With MACE-MPA-0 (machine-learned potential), we obtain for monoclinic ordered Zr₀.₁₂₅Ti₀.₈₇₅N (P2/m, No. 10) (uniaxial strain ∥ [001]: +3.6%, transverse dimensions constant) an energy relative to the unstrained cell of 15.75 meV/atom and a uniaxial stress, positive in tension of 13.84 GPa.